ZrO2 (Pca21), Na on Zr's site / hybrid DFT (HSE06) / Na off-site displacement, q = +1: 0.24 Å